compound & space group & system & functional & remark & result \\
\hline
wurtzite GaN with 25% B on the cation sublattice & - & stress-free, Ga$_{36}$B$_{12}$N$_{48}$ SQS supercell, one configuration & PBEsol & not checked against measurements & ε$_⊥$^S (static, E ⊥ c) 10.30; static dielectric constant parallel to c at constant strain, ε$_∥$^S 12.60 \\
am-InGaZnO$_4$ & - & Zn atom (bonded to 4 O; 3.58 Å from the defect) at an O vacancy holding two H (charge +2; as one H on metal and a hydroxyl; the missing O was bonded to 2 Ga and 1 Zn; nearest metals Ga at 1.8 Å, Ga at 1.9 Å, Zn at 2.5 Å, Zn at 3.9 Å and Ga at 3.9 Å) & HSE06 on r²SCAN geometries & such values missed their lab check; a learned potential made the glass & ⁶⁷Zn quadrupolar coupling constant C_Q -28.1 MHz \\
surface reaction CHCCHCHCC_ads → CCCHCHCC_ads + H_ads on single-crystal Mo(111) & - & - & r²SCAN+rVV10//rev-vdW-DF2 & the same calculation in rev-vdW-DF2 missed its lab check & reaction barrier measured from the adsorbed reactant 0.54 eV \\
bare α-Al2O3(0001) & - & ligand transfer O* + SiF4 → O-SiF3* + F*, which hands F to a top Al atom (originally bonded to 3 O), 1.37 nm² cell & r²SCAN+rVV10 & not checked against measurements & adsorption energy before reaction (negative if bound) -2.30 eV; energy of the product relative to the separated reactants -3.29 eV \\
clean Si(001)-2x1 & - & reaction SiH2I2(g) → SiH2I* + I* (dissociative adsorption; the two halves go to neighbouring atoms of two dimers in one row) at whichever two nearby dimer atoms give the lowest path (bare Si and bare Si), surface supercell of 2.36 nm² & r²SCAN+rVV10 & a state with two lone dangling bonds may have a lower, spin-polarized form & Si-Si bond length of the newly formed bond in the product 2.34 angstrom; I-Si bond length of the newly formed bond in the product 2.50 angstrom \\
SiC & #216 & fully relaxed (111)[$\bar{1}$$\bar{1}$2] shear deformation & r²SCAN & - & smallest silicon–carbon separation at maximum stress between atoms that were neighbours at zero strain 1.8 angstrom; maximum Si–C bond length at peak stress (bonds as defined in the unstrained crystal) 2.05 angstrom \\
RhSi & #62 & free-standing [001] nanowire (d = 0.62 nm), wire stoichiometry Rh$_7$Si$_7$, 14 atoms in the 1D unit cell & PBEsol + non-self-consistent spin-orbit coupling on rescaled r²SCAN geometries & - & N(E$_F$) 0.206 states/(eV atom) \\
isolated neutral Rb–Re diatomic system & - & lowest-lying state found, measured from the free-atom dissociation limit & scalar-relativistic Hartree-Fock & not checked against measurements & pair interaction energy at an interatomic distance of 0.35 Å 9425.6 eV; pair interaction energy at an interatomic distance of 0.4 Å 6475.0 eV; pair interaction energy at an interatomic distance of 0.45 Å 4569.6 eV; pair interaction energy at an interatomic distance of 0.5 Å 3254.6 eV; pair interaction energy at an interatomic distance of 0.6 Å 1708.5 eV; pair interaction energy at an interatomic distance of 0.7 Å 973.7 eV \\